{"compound": "Hg4SSe3", "space_group": "Cm", "method": "Stillinger-Weber (force field)", "V/N [Å3/atom]": 27.3}
{"compound": "ζ-Fe2N-type ditungsten carbide", "system": "-1.6% (001) biaxial strain", "method": "MACE-MPA-0 (machine-learned potential)", "strain energy per atom [meV atom⁻¹]": 11.12, "average in-plane normal stress (+ tensile, − compressive) [GPa]": -8.941}
{"compound": "Hf3Zr5N8", "space_group": "No. 187", "system": "-0.75% strain applied along the [0001] axis", "method": "r²SCAN", "mean strain normal to the load axis [%]": 0.134}
{"compound": "W2GeSi3", "space_group": "No. 109", "method": "PBEsol", "remark": "doubtful", "N(E) within ~0.4 eV of EF [states/eV per atom]": 0.153}
{"compound": "scandium aluminate (ScAlO3)", "space_group": "No. 12", "method": "MACE-MPA-0 (machine-learned potential)", "enthalpy of formation [eV/atom]": -3.34}
{"compound": "Zr4S5Se3", "space_group": "No. 8", "method": "PBEsol", "remark": "doubtful: the gap is so narrow that the bands may be crossed or inverted", "theoretical direct band gap [eV]": 0.032}
{"compound": "SbGaSe2Te", "space_group": "No. 8", "system": "(100)-plane biaxial strain: +2%, cell clamped out of plane", "method": "PBE+D3(BJ)", "remark": "doubtful", "N(E) within ~0.2 eV of EF [states/eV per atom]": 0.143}
{"compound": "Li2PbNP", "space_group": "P4/mmm", "system": "on the lattice of Li2PbNAs", "method": "WC", "N(E) within ~0.2 eV of EF [states/eV per atom]": 0.589}